CaPtSi (P21/c), r2SCAN structure, axes b < a < c by r²SCAN with spin–orbit coupling => resistivity-mean free path product ρλ in the constant-λ approximation (from the orientationally averaged conductivity) 39.2 ×10⁻¹⁶ Ω m²
clean a-Al2O3, reaction Al* + HfCl4(g) → [1 Hf in Al's place, with 1 Cl adsorbed]* + AlCl3(g) at a top Al atom (originally bonded to 3 O), 1.11 nm² cell by ωB97M-V//r²SCAN+rVV10 (remark: not checked against measurements; one patch of a glass that a learned potential made) => reaction energy ΔE of the surface conversion -0.10 eV